Task: estimate the GGA-PBEsol result for Ga2PN (P4/mmm) (-2.4% biaxial strain in the (001) plane).
Answer: volume 12.8 Å3/atom

Task: estimate the LDA result for SrCaAgBi (#216).
Answer: G_H 22.71 GPa, Young's modulus (Voigt–Reuss–Hill average) 58.06 GPa, elastic stiffness c11 74.26 GPa, elastic stiffness c12 28.39 GPa, elastic stiffness c44 22.56 GPa and Poisson's ratio (Hill) 0.279

Q: What does HSE give for SiC (I212121) (at 10 GPa) (remark: doubtful: the k-points may have missed a band edge, or a crossing of bands)?
A: The calculated bandgap is 0.17 eV.
In the lab, SiC (8H, P63mc) at ambient pressure shows a band gap of 2.86 eV (indirect, exciton gap).

Task: estimate the LDA result for Sr2CuO4 (I4/mmm).
Answer: formation energy from the elements -2.36 eV per atom

Q: What does HSE12s give for YScAl2N4 (#12) (+2.4% biaxial strain parallel to (010), zero out-of-plane strain)?
A: The calculated bandgap is 2.10 eV.

Q: What does GGA-PBEsol give for RbIrSe2 (#166) (remark: doubtful)?
A: The ε(0) is 12.9.

Q: What does GGA-PBEsol give for LaPdZn2Si (#44)?
A: The B_0 is 103 GPa.

Task: estimate the HSE result for LaY4Au (P4/mmm) (remark: doubtful: it relaxed to a cell whose proportions differ from the given one's by over 8%; without LO-TO splitting).
Answer: highest Γ-point phonon frequency 146 cm-1

Q: What does WC give for Mg2PbGePAs3 (#1)?
A: The calculated bandgap is 0.39 eV.

Q: What does r²SCAN give for In3Bi2 (#12)?
A: The D(E) averaged from about 0.4 eV below to about 0.4 eV above E_F is 0.383 states/eV per atom.

Q: What does GGA-PBEsol give for KBa2InBr6 (R3)?
A: The lowest zone-center optical phonon frequency (negative if imaginary) is 33.86 cm-1, the mean electronic dielectric constant ε_∞ is 3.200, the mean long-wavelength refractive index is 1.789 and the birefringence n_∥ − n_⊥ relative to the optic axis is -0.030.

Q: What does r²SCAN give for CuSnP2 (#122) (remark: without LO-TO splitting)?
A: The highest Γ-point phonon frequency is 326 cm-1.

Q: What does GGA-PBEsol give for La3CuGe3 (Imm2) (-2% biaxial strain in the (001) plane) (remark: without LO-TO splitting)?
A: The highest Γ-point phonon frequency is 250 cm-1.

Q: What does AM05 give for CaCu2Zn2 (#139)?
A: The D(E) averaged from about 0.2 eV below to about 0.2 eV above E_F is 0.442 states/eV per atom.

Task: estimate the AM05 result for AgReO4 (#82).
Answer: calculated bandgap 2.90 eV

Q: What does r²SCAN give for Li2GeTe3 (#44)?
A: The formation energy from the elements is -0.60 eV per atom.

Task: estimate the GGA-PBEsol result for Zr8Pt2AgAu (#139).
Answer: volume 20.0 Å3/atom

Task: estimate the GGA-PBEsol result for Mn2GaGe (#225).
Answer: volume 12.1 Å3/atom

Q: What does r²SCAN give for TiV2MoO6 (R3) (+1.2% biaxial strain in the (11-20) plane) (remark: doubtful)?
A: The lowest zone-center optical phonon frequency (negative if imaginary) is 182.5 cm-1.

Task: estimate the GGA-PBEsol result for Al3PNSb (P3m1).
Answer: formation energy from the elements -0.27 eV per atom

Q: What does r²SCAN+D3(BJ) give for CdZnSSe (P3m1)?
A: The volume is 23.7 Å3/atom.

Task: estimate the LDA result for ScNbV2P2 (#107) (remark: doubtful: it includes the strain energy of another functional's geometry).
Answer: formation energy from the elements -1.07 eV per atom

Task: estimate the r²SCAN result for Sr3Sc2O6 (#139) (+2.4% biaxial strain parallel to (001)) (remark: without LO-TO splitting).
Answer: highest Γ-point phonon frequency 698 cm-1

Q: What does HSE give for Zn2STe (#122)?
A: The volume is 24.1 Å3/atom.